DFT results

## AgCu₂ [P3̄m1]
PBEsol results
volume: 13.3 Å³ per atom

## AlB₂As₃ [P3̄m1], P = 4.5 GPa
PBE+D3(BJ) results
volume: 15.0 Å³ per atom

## CdZnTe₂ [P3m1], P = 6 GPa
PET-OMat-S+D3(BJ) (machine-learned potential) results
volume: 28.1 Å³ per atom

## Ni₄GeSi [P6̄m2], P = 2.5 GPa
PET-OMAD-S (machine-learned potential) results
volume: 10.9 Å³ per atom

## ZrTi₃N₄ [Pm3̄m]
MACE-MPA-0 (machine-learned potential) results
volume: 10.4 Å³ per atom

## BaScInSi₂ [Cmmm], ε_biax = -2.4% in the (001) plane
PBE results
volume: 24.8 Å³ per atom

## Ba₂SnTiO₆ [Pmm2]
r2SCAN results
volume: 13.6 Å³ per atom

## Co₄SiGe₃ [Pm]
r2SCAN results
volume: 12.4 Å³ per atom